Simulation summary

PBEsol on HSE06 geometries gives a pair made of a magnesium substitutional on aluminum and a silicon substitutional on aluminum in alpha-Al2O3 (charge -1, spin 1/2, about C1 symmetry, nucleus: O with 3 Al at 1.79 to 1.92 Å, 2.35 Å from the atom with the most spin) (remark: this charge is never the stable one) an isotropic ¹⁷O hyperfine constant A_iso of -103 MHz, a uniaxial hyperfine constant b of the oxygen-17 nucleus (A∥ = a + 2b) of -12.3 MHz, an eQV_zz/h at the ¹⁷O nucleus of 2.27 MHz and a site spin magnetisation (Voronoi-cell integration) of 0.094 electrons. r2SCAN on HSE06 geometries predicts that a palladium substitutional on hafnium in monoclinic HfO2 (charge +1, spin 1/2, about C1 symmetry, nucleus: O with 1 Pd at 1.97 Å and 3 Hf at 2.16 to 2.30 Å, 3.97 Å from the atom with the most spin) (remark: in a test radical the isotropic part was over 25% off the all-electron value) has an isotropic ¹⁷O hyperfine constant A_iso of 2.86 MHz and a uniaxial hyperfine constant b of the oxygen-17 nucleus (A∥ = a + 2b) of 3.16 MHz. r2SCAN on HSE06 geometries predicts that a pair made of a carbon substitutional on oxygen and a lanthanum substitutional on hafnium in ZrHfO4 [Pc, no. 7] (polar orthorhombic phase, Hf and Zr in alternate (001) planes, charge 0, spin 1/2, on the O site with 2 Hf and 2 Zr at a mean 2.19 Å, about C1 symmetry, nucleus: O with 2 Hf at 2.13 to 2.24 Å and 2 Zr at 2.17 to 2.41 Å, 2.55 Å from the atom with the most spin) (remark: this charge is never the stable one; in a test radical the isotropic part was over 25% off the all-electron value) has an isotropic ¹⁷O hyperfine constant A_iso of -19.6 MHz and a uniaxial hyperfine constant b of the oxygen-17 nucleus (A∥ = a + 2b) of -7.28 MHz. DFT-HSE06 gives a pair made of an aluminum substitutional on zirconium and an yttrium substitutional on zirconium in baddeleyite (ZrO2) (charge -1, spin 1/2, about C1 symmetry, nucleus: O with 1 Al at 1.89 Å, 1 Zr at 2.17 Å and 1 Y at 2.57 Å, with the most spin) (remark: this charge is never the stable one) an isotropic ¹⁷O hyperfine constant A_iso of -57.0 MHz, a uniaxial hyperfine constant b of the oxygen-17 nucleus (A∥ = a + 2b) of -89.2 MHz, an eQV_zz/h at the ¹⁷O nucleus of -9.61 MHz, a ηQ of 0.62, a site spin magnetisation (Voronoi-cell integration) of 0.570 electrons and a s-orbital spin population in the atom's PAW sphere of 0.011 electrons. r2SCAN on HSE06 geometries gives N on O's site next to Na on Mg's site in MgO [Fm-3m] (charge +3, spin 1/2, about C1 symmetry, nucleus: O with 6 Mg at 1.88 to 2.21 Å, 3.13 Å from the atom with the most spin) (remark: in a test radical the isotropic part was over 25% off the all-electron value) an isotropic ¹⁷O hyperfine constant A_iso of -1.50 MHz and a uniaxial hyperfine constant b of the oxygen-17 nucleus (A∥ = a + 2b) of -1.22 MHz.